{"formula": "Sc5Ru4Au(110) surface", "sg": "P4/mmm", "case": "4.5 Å film", "xc": "r²SCAN-L", "remark": "doubtful", "DOS near E_F (about ±0.2 eV) [states/eV per atom]": 0.691}
{"formula": "Ta4VMo", "case": "thin film exposing the (110) face, about 9 Å thick, with Nb for the outermost V", "xc": "hybrid DFT (HSE06)", "DOS near E_F (about ±0.2 eV) [states/eV per atom]": 0.773}
{"formula": "Ba3CaMg(001) surface", "sg": "Cmcm", "case": "6.2 Å film", "xc": "r²SCAN+SOC", "DOS near E_F (about ±0.2 eV) [states/eV per atom]": 1.192}
{"formula": "PdAu2In(100) surface", "sg": "I-4m2", "case": "6.2 Å film", "xc": "DFT (PBEsol)", "remark": "doubtful", "DOS near E_F (about ±0.2 eV) [states/eV per atom]": 0.437}
{"formula": "Sc2Sb", "case": "thin film exposing the (101) face, about 7 Å thick, with Lu for the outermost Sc", "xc": "DFT (r2SCAN)", "DOS near E_F (about ±0.2 eV) [states/eV per atom]": 1.355}
{"formula": "Ti2Nb3N5(110) surface", "sg": "I4/mmm", "case": "4.3 Å film", "xc": "hybrid DFT (HSE06)", "DOS near E_F (about ±0.2 eV) [states/eV per atom]": 0.348}
{"formula": "Ti5Co(10-10) surface", "sg": "P63/mmc", "case": "4.7 Å film", "xc": "hybrid DFT (HSE06)", "DOS near E_F (about ±0.2 eV) [states/eV per atom]": 0.630}
{"formula": "Nb2WS4Se2", "sg": "Cm", "xc": "r²SCAN+D3(BJ)", "DOS near E_F (about ±0.2 eV) [states/eV per atom]": 0.617}
{"formula": "HfFeIrGa(110) surface", "sg": "F-43m", "case": "6.5 Å film", "xc": "MS0", "DOS near E_F (about ±0.2 eV) [states/eV per atom]": 0.580, "spin polarisation near the Fermi level [%]": -33.22, "maximum local spin moment [μB]": 2.428}
{"formula": "HfVSe4", "sg": "P21/m", "case": "ultrathin sheet, 2 layers", "xc": "HSE06+D3(BJ)", "remark": "doubtful: the cells may be in different spin or electronic states, so their differences needn't come from the stated change", "DOS near E_F (about ±0.2 eV) [states/eV per atom]": 0.172, "spin polarisation near the Fermi level [%]": 35.34, "maximum local spin moment [μB]": 1.563}
{"formula": "NiCuTe(001) surface", "sg": "P4/nmm", "case": "11.5 Å film", "xc": "HSE03", "DOS near E_F (about ±0.2 eV) [states/eV per atom]": 0.435}
{"formula": "Y2ZrZn3", "sg": "P-3m1", "xc": "r²SCAN+SOC", "DOS near E_F (about ±0.2 eV) [states/eV per atom]": 0.877}
{"formula": "HfAu2Al", "sg": "P63/mmc", "xc": "HISS", "DOS near E_F (about ±0.2 eV) [states/eV per atom]": 0.329}
{"formula": "YRhAu2(100) surface", "sg": "I-4m2", "case": "12.5 Å film", "xc": "TM", "DOS near E_F (about ±0.2 eV) [states/eV per atom]": 0.434}
{"formula": "Y3NiAl3Ge2(10-10) surface", "sg": "P-62m", "case": "6.0 Å film", "xc": "optB86b-vdW", "DOS near E_F (about ±0.2 eV) [states/eV per atom]": 0.403}
{"formula": "Fe3Co2Pd(110) surface", "sg": "P4/mmm", "case": "7.7 Å film", "xc": "optB88-vdW", "DOS near E_F (about ±0.2 eV) [states/eV per atom]": 0.881, "spin polarisation near the Fermi level [%]": -61.56, "maximum local spin moment [μB]": 3.010}
{"formula": "bcc vanadium(0001) surface", "case": "10.6 Å film", "xc": "rev-vdW-DF2", "DOS near E_F (about ±0.2 eV) [states/eV per atom]": 1.561}
{"formula": "SrRuGa", "case": "thin film exposing the (101) face, about 8 Å thick (on the ordered crystal's own axes), with Ge for the outermost Ga", "xc": "DFT (PBEsol)", "DOS near E_F (about ±0.2 eV) [states/eV per atom]": 0.833}
{"formula": "MgZr2Mo", "sg": "P4/mmm", "case": "(110) surface, 7.2 Å film", "xc": "DFT (r2SCAN)", "DOS near E_F (about ±0.2 eV) [states/eV per atom]": 1.135}
{"formula": "BaSbAs", "sg": "P3m1", "xc": "MVS", "DOS near E_F (about ±0.2 eV) [states/eV per atom]": 0.184, "mean magnitude of the group velocity on the Fermi surface [10⁵ m/s]": 5.813}
{"formula": "Ca2Cu3Ga", "sg": "P63/mmc", "case": "(10-10) surface, 9.2 Å film", "xc": "hybrid DFT (HSE06)", "DOS near E_F (about ±0.2 eV) [states/eV per atom]": 0.394}
{"formula": "RhPdAgIn(110) surface", "sg": "F-43m", "case": "6.7 Å film", "xc": "DFT (PBEsol)", "DOS near E_F (about ±0.2 eV) [states/eV per atom]": 0.555}
{"formula": "In6Ga2Bi", "sg": "C2/m", "xc": "vdW-DF3-opt1", "remark": "doubtful", "DOS near E_F (about ±0.2 eV) [states/eV per atom]": 0.430}
{"formula": "TiNbMo5(100) surface", "sg": "Fmm2", "case": "7.9 Å film", "xc": "r²SCAN+SOC", "DOS near E_F (about ±0.2 eV) [states/eV per atom]": 1.022}
{"formula": "GaAl3N3Sb", "sg": "P3m1", "case": "ultrathin sheet, 1 layer", "xc": "rVV10", "remark": "doubtful", "DOS near E_F (about ±0.2 eV) [states/eV per atom]": 0.218}
{"formula": "Rh2Ga2Ge(10-10) surface", "sg": "P-3m1", "case": "7.2 Å film", "xc": "N12", "remark": "doubtful", "DOS near E_F (about ±0.2 eV) [states/eV per atom]": 0.509}
{"formula": "VW", "case": "thin film exposing the (001) face, about 9 Å thick ({110} on the underlying cubic axes), with Hf for the outermost V", "xc": "DFT (PBEsol)", "DOS near E_F (about ±0.2 eV) [states/eV per atom]": 1.001}
{"formula": "Y2PtTe", "sg": "R-3m", "case": "(11-20) surface, 8.2 Å film", "xc": "DFT (PBEsol)", "DOS near E_F (about ±0.2 eV) [states/eV per atom]": 0.507}
{"formula": "IrNiCu2(110) surface", "sg": "P4mm", "case": "3.7 Å film", "xc": "DFT-LDA", "DOS near E_F (about ±0.2 eV) [states/eV per atom]": 1.503, "spin polarisation near the Fermi level [%]": -5.11, "maximum local spin moment [μB]": 0.448}
{"formula": "ordered Hf0.5Ti0.5MoN2(010) surface", "sg": "C2/m", "case": "7.2 Å film", "xc": "hybrid DFT (HSE06)", "DOS near E_F (about ±0.2 eV) [states/eV per atom]": 0.313}
{"formula": "CaIrO3", "sg": "Cmcm", "xc": "DFT (PBEsol)", "remark": "doubtful", "DOS near E_F (about ±0.2 eV) [states/eV per atom]": 0.605, "maximum local spin moment [μB]": 0.205}
{"formula": "Ti2Ru3Al", "sg": "P4/mmm", "xc": "N12", "DOS near E_F (about ±0.2 eV) [states/eV per atom]": 0.401}